DFT results

We ran r2SCAN-D4/SMD//B3LYP-D4 on Si–Si bond oxidation by ClO⁻ in water at a SiHF-Si edge site of the H-capped Si10 cage cluster modeling Si(100) (with 3 extra explicit solvent waters and 1 molar etchant, an alternative (concerted oxidation) to the lowest-lying pathway found) (remark: this method missed its lab check; only the oxidant's O transfer was searched, and its Cl transfer may be much faster) and found that its activation free energy at 25 °C (largest rise from the reactants or any earlier minimum) is 40.1 kJ/mol. When C on O's site next to Mg on Zr's site in monoclinic ZrO2 (P21/c) (charge 0, spin 1, on the O site with 3 Zr at a mean 2.09 Å, about C1 symmetry, nucleus: Mg with 6 O at 2.00 to 2.34 Å and 1 C at 2.40 Å, part of the defect, 2.4 Å from the atom with the most spin) is calculated with DD-PBE0 on HSE06 geometries, the spin density integrated over the atom's Voronoi cell is 0.022 electrons. When Rh substituting for In in c-In2O3 (charge +2, spin 1, on the In site with 6 O at a mean 2.18 Å, about Ci symmetry, nucleus: O with 4 In at 2.10 to 2.29 Å, 3.99 Å from the atom with the most spin, mean of 2 alike) is calculated with DFT-HSE06, the site-projected net spin of p character (PAW sphere) is 0.028 electrons. We ran transition-state theory on r2SCAN+rVV10 on the etch step (*N)SiF3 + HF(g) + NH3(g) → *NH + NH3(g) + SiF4(g) (HF breaking the last Si-N back bond, with NH3 as the proton's relay; once the site has reacted with 2 HF) on β-Si3N4(0001) with 6.0 OH and 6.0 NH per nm² (1.50 nm² cell) (remark: this method missed its lab check on barriers; a higher saddle may lie on the way; a proton is already shared or passed in the adsorbed state; the adsorbed state has already changed a bond; the surface is metastable, as it has a lower form) and found that its log10 of the rate constant in s⁻¹ for reaction from the adsorbed state at 25 °C is -7.4 and its log10 of the rate constant in s⁻¹ for reaction from the adsorbed state at 250 °C is 1.2. When the N-N pair (N_O–N_O) in C-type Sc2O3 (charge +2, C2 symmetry, atom: one of the defect's two N, with 1 N and 3 Sc as neighbours) is calculated with DFT-r2SCAN, the maximum eigenvalue of the atom's 3×3 on-site Hessian block (all other atoms frozen) is 56.5 eV/Å², the intermediate principal value of the onsite force-constant tensor Φ_ii (all other atoms clamped) is 9.89 eV/Å² and the on-site force constant along the softest direction (all other atoms fixed) is 3.75 eV/Å². When an O atom (bonded to 3 Ga at 1.84 to 1.98 Å) in amorphous multicomponent oxide with In, Ga and Zn cations in a mole ratio of 1:2:1 (undefected host, quenched structure no. 5) is calculated with DFT-r2SCAN (remark: such values missed their lab check; a learned potential made the glass), the nuclear quadrupole coupling constant C_Q of ¹⁷O is 5.64 MHz and the electric field gradient asymmetry parameter is 0.45. When SiH3 adsorbed on Ru/Si-terminated CsCl-type RuSi(110) precovered with 8.2 CH3 per nm² (0.97 nm² cell) is calculated with RPBE//rev-vdW-DF2 (remark: the same calculation in rev-vdW-DF2 missed its lab check on clean surfaces; the surface itself rearranges; the layer rearranges into a higher form than its reference, and a lower one may exist), the energy of formation from SiH4(g) and H2(g) is 0.50 eV and the change in adsorbate binding energy from the clean surface (positive = weakened, negative = strengthened) is 1.31 eV. When Li on Ga's site next to interstitial Li in wurtzite GaN (P63mc) (charge 0, spin 1/2, about Cs symmetry) is calculated with PBEsol on HSE06 geometries, the total net spin on gallium atoms is 0.00 electrons, the total net spin on lithium atoms is 0.02 electrons and the total net spin on nitrogen atoms is 0.98 electrons. When the P-vacancy pair (P_Ge–V_Ge) in zincblende SiGe (chemically ordered alloy, total spin moment of 0 μ_B in the +1 charge state and 1 μ_B in the 0 charge state, with the 0 state in a metastable geometry) is calculated with DD-r2SCAN (remark: the same atoms are lower as another defect; such values missed their lab check), the photoluminescence linewidth at 0 K for recombination of a conduction-band electron with the defect in charge state +1 is 0.09 eV. We ran DFT (LDA) on tetragonal P42/nmc ZrO2 with Ge and Ce substituting 3.12% and 3.12% of the cations, respectively (fully relaxed, single Zr30GeCeO64 SQS) (remark: the same calculation in r2SCAN+rVV10 missed its lab check) and found that its mean static dielectric constant at fixed strain is 33.1, its lowest principal clamped static permittivity ε^S is 25.4, its middle eigenvalue of the static dielectric tensor at fixed strain is 36.9 and its greatest principal value of the static relative permittivity tensor at zero strain change is 37.1. We ran RPBE on Fe diffusion in bulk Cu (remark: the same calculation in r2SCAN missed its lab check) and found that its migration barrier of the Fe_Cu–V_Cu complex is 0.77 eV. We ran DFT-r2SCAN on a Zn atom (bonded to 4 O at 1.94 to 2.11 Å) in amorphous indium-zinc oxide (1:5 In:Zn) (undefected host, quenched structure no. 5) (remark: such values missed their lab check; a learned potential made the glass) and found that its ⁶⁷Zn NMR quadrupolar coupling parameter C_Q is -18.9 MHz and its electric field gradient asymmetry parameter is 0.57. We ran PBEsol + non-self-consistent spin-orbit coupling on rescaled r2SCAN geometries on a freestanding 0.66-nm-thick (110)-oriented thin film of Os2Al3 (I4/mmm) (3-atomic-layer-thick film) and found that its Fermi-level DOS per atom is 0.908 states/(eV atom). When the reaction Zn-O-H* + SiCl4 → Zn-O-SiCl3* + HCl (next cycle's ligand exchange; following O-H* + ZnMe2 → O-ZnMe* + CH4 and then O-ZnMe* + H2O → O-Zn(OH)* + CH4; the grafted Zn is bonded to one O and one OH of the surface) on α-cristobalite SiO2(101) with 4.9 single silanols per nm² (1.63 nm² cell) is calculated with r2SCAN+rVV10 (remark: other bonds change too), the zero-point correction to the activation barrier (from an intermediate) is -0.01 eV, the zero-point energy of the transition state relative to that of the isolated reactants is 0.02 eV and the zero-point energy correction to the reaction energy (separated reactants to separated products) is -0.11 eV. When [HfF3(H2O)5]⁺ + F⁻ ⇌ [HfF4(H2O)4] + H2O in water is calculated with ωB97M-V/SMD//B3LYP-D4 with 12 explicit outer waters (remark: this method missed its lab check; the method's mean absolute error on like measurements is 2.5 log units), the log stability constant (log₁₀ K) at 25 °C is 3.8 and the ΔG°_rxn(25 °C) is -21.9 kJ/mol. We ran ωB97X-D3(BJ) on the ligand redistribution YCl3(g) + Zn(C2H5)2(g) → Y(C2H5)Cl2(g) + Zn(C2H5)Cl(g) and found that its Y-C bond length in the first product (bond formed by the reaction) is 2.28 Å, its Mayer bond order of the new Y-C bond in the first product is 0.93, its Hirshfeld atomic charge of yttrium in product 1 is 0.78 e, its length of the newly formed Zn–Cl bond in the second product is 2.11 Å, its Zn–Cl Mayer bond order in the second product (new bond) is 1.02 and its Hirshfeld charge at the Zn center of the second product is 0.50 e. We ran RPBE//rev-vdW-DF2 on the surface step SiH2I2* → SiH2I* + I* on the Ni termination of δ-Ni2Si(100) (cell axes b < a < c) covered beforehand with 2.9 CH2CHCH2 per nm² (lateral cell area: 1.05 nm²) (remark: the layer rearranges into a higher form than its reference, and a lower one may exist; the barrier may be too high, as the path starts above the reactants' lowest state; the saddle has no imaginary mode on a rigid slab; the barrier may be too low, as DFT didn't follow the whole path) and found that its E_a,rev (from separately adsorbed products) is 1.40 eV. When heavily doped InSb (F-43m) with 1.56% substitution of In by Sn ([Sn] = 2.3×10²⁰ cm⁻³) (ordered neutral dopants, r2SCAN+rVV10 lattice parameters of the pristine host, spin-orbit coupling neglected) is calculated with TASK on r2SCAN geometries (remark: not checked against measurements), the host-core-aligned shift of the valence band maximum (VBM) with doping is -0.019 eV, the remaining spectral weight at the top of the valence band is 100 %, the Sn-projected weight of the valence-band edge is 0.2 %, the shift of the conduction band minimum on doping, referenced to the host atomic cores is -0.072 eV, the band-unfolding weight of the CBM state is 95 % and the percentage contribution of tin to the conduction band minimum (CBM) is 2.3 %. We ran DFT-r2SCAN on an O atom (neighbours Ga at 1.86 Å (which has 4 O), Ga at 1.90 Å (4 O), Ga at 1.94 Å (3 O); 2.88 Å from the defect) at an O vacancy with one H 2.2 Å away (charge -1; as H on metal; the missing O was bonded to 2 Ga and 1 Zn; the metals nearest to the vacant site are Ga at 1.6 Å, Ga at 1.7 Å, Zn at 2.4 Å, Ga at 3.0 Å and Ga at 3.1 Å) in amorphous gallium-zinc oxide (5:1 Ga:Zn) (remark: not checked against measurements; a learned potential made the glass; metals trap two of the electrons; without the cell's charged background, about 0.2 eV higher per unit of positive charge; with the core hole its sign may differ) and found that its initial-state ΔBE(O 1s) vs. the O mean in the defect-free film is 0.52 eV and its initial-state O 1s core-level binding energy shift relative to the same atom in the defect-free structure is -0.38 eV. We ran r2SCAN+rVV10 on initially unpassivated tantalum (110) surface with oxygen adsorbed to an areal density of 1.1 atoms/nm² (A = 0.92 nm² per surface cell) and found that its pre-modification mean Bader charge of surface Ta that becomes bonded to 1 added O is -0.12 e, its average Bader charge on surface Ta atoms with 1 added O, after surface modification is 0.35 e, its starting mean length of the surviving Ta–Ta back bonds at surface Ta to which 1 added O will be bonded is 2.825 Å and its mean Ta–Ta back-bond length after modification, intact back bonds of surface Ta bonded to 1 added O is 2.880 Å. We ran DFT-r2SCAN on O on As's site next to interstitial H in zinc-blende AlAs (F-43m) (charge +2, Cs symmetry, atom: the defect's O, with 1 H and 2 Al as neighbours) and found that its maximum eigenvalue of the atom's 3×3 on-site Hessian block (all other atoms frozen) is 46.4 eV/Å², its intermediate principal value of the onsite force-constant tensor Φ_ii (all other atoms clamped) is 12.9 eV/Å² and its on-site force constant along the softest direction (all other atoms fixed) is 5.31 eV/Å². We ran DD-PBE0 on HSE06 geometries on vanadium substituting for Hf in HfSiO4 (I4_1/amd) (charge 0, spin 1/2, about D2d symmetry, nucleus: O with 1 Si at 1.63 Å, 1 V at 2.05 Å and 1 Hf at 2.27 Å, 2.05 Å from the atom with the most spin, mean of 4 alike) and found that its ¹⁷O Fermi contact term is 8.35 MHz, its anisotropic ¹⁷O hyperfine coupling constant b (A∥ = a + 2b) is -3.47 MHz and its spin density integrated over the atom's Voronoi cell is 0.010 electrons. When one HF molecule in amorphous SiOₓ with x = 1.75 (modelled as Si40O70) (at one cell's lowest site, centred 2.61 Å from the nearest atom of the undisturbed glass, closest contact H to O 1.67 Å) is calculated with r2SCAN+rVV10 (remark: not checked against measurements; the glass is a bond-switching model), the solution energy (relative to the free gas, negative if bound) is -0.68 eV and the zero-point energy (ZPE) contribution to the energy of solution is 0.08 eV. When an O atom (bonded to 3 In and 1 Ga; 3.76 Å from the defect) at interstitial H (charge -1; as a hydroxyl; nearest metals Zn at 2.6 Å, In at 2.8 Å, Ga at 2.8 Å, In at 2.8 Å and Zn at 2.9 Å) in amorphous multicomponent oxide with In, Ga and Zn cations in a mole ratio of 3:1:2 is calculated with DFT-r2SCAN (remark: not checked against measurements; a learned potential made the glass; it may ionize in a larger cell; metals trap two of the electrons, and in HSE06 such forms are almost never as stable as charge +1; without the cell's charged background, about 0.2 eV higher per unit of positive charge; with the core hole its sign may differ), the initial-state ΔBE(O 1s) vs. the O mean in the defect-free film is 0.70 eV and the initial-state O 1s core-level binding energy shift relative to the same atom in the defect-free structure is -0.10 eV.